DFT results

According to HSE06@PBE, tetragonal SrMoO₄ has a calculated band gap of 5.56 eV.
At the HSE06 level, antifluorite Mg₂Si ((110) biaxial strain, ε = +1%) shows a calculated band gap of 0.54 eV. As measured, unstrained Mg2Si (antifluorite, Fm-3m) has a band gap of 0.77 eV (0 K, indirect).